Computed values

antimony-doped Ga2O3 in the α (R-3c) phase (Sb on 6.25% of Ga sites, 2.6×10²¹ Sb atoms per cm³), regularly spaced neutral dopants, constrained to the pristine r2SCAN cell, no SO coupling | r²SCAN (remark: not checked against measurements) | mean position of the Sb p level within the conduction band, referenced to E_v: 6.51 eV | bottom of the Sb p level in the conduction band (above the valence band edge): 6.07 eV | highest energy of the Sb p-derived level in the conduction band, above the VBM: 6.80 eV | Sb p level filling (conduction band): 0.0 % | share on Sb of the Sb p level in the conduction band: 39 %